[LAK on r2SCAN geometries] amorphous In-Zn oxide (In:Zn = 1:3), Zn atom (bonded to 5 O; to 4 O without the defect; 2.45 Å from the defect) at interstitial H (charge -1; as a hydroxyl; nearest metals Zn at 2.3 Å, Zn at 2.4 Å, In at 2.7 Å, Zn at 2.7 Å and Zn at 2.8 Å) (remark: such values missed their lab check; a learned potential made the glass; it may ionize in a larger cell; metals trap two of the electrons, and in HSE06 such forms are almost never as stable as charge +1; the sign means little, as η is near 1): C_Q(⁶⁷Zn) = 15.2 MHz